crystal & symmetry & case & functional & remark & result \\
\hline
indium(III) bromide & #12 & 2D sheet, 2-layer slab & rev-vdW-DF2 & - & energy of cleavage 0.19 J/m^2 \\
D022 VPt3 & - & (100) face, 7.7 Å thick film & GGA-PBEsol & - & work function Φ 5.25 eV \\
ScInN2 & #99 & neutral missing indium atom (site 1 of 3), 48-atom supercell & vdW-DF2 & - & calculated HOMO-LUMO gap 0.000 eV \\
YScCu & #129 & - & GGA-PBEsol & - & density of electronic states g(E) within roughly 0.2 eV on either side of the Fermi level 1.230 states/eV per atom; Voigt–Reuss–Hill shear modulus 21.18 GPa; VRH-averaged elastic modulus E 57.49 GPa; stiffness matrix element C11 82.64 GPa; stiffness matrix element C12 57.91 GPa; stiffness matrix element C13 54.13 GPa \\
Pb2ScBiO6 & #148 & - & HSE & - & volume per atom 14.1 Å3/atom \\
Hg3AsS4Cl & P63mc & O substituting for Cl, 1 in 4 & r²SCAN & doubtful: it relaxed to a cell whose proportions differ from the given one's by over 8% & net magnetic moment of the simulation cell (spin only) 1 μ_B; largest on-site spin moment 0.139 μ_B \\
Sr2PdGa3 & P-6m2 & neutral H interstitial, 24-atom cell, from the pure elements & HSE & doubtful: it includes the strain energy of another functional's geometry & formation energy -0.29 eV \\
NaO & P63/mmc & neutral Cu interstitial, 32-atom cell & HSE & - & calculated widest band gap in the vicinity of the Fermi level 2.351 eV; calculated HOMO-LUMO gap 1.107 eV; net magnetic moment of the simulation cell (spin only) 1 μ_B; largest on-site spin moment 0.373 μ_B \\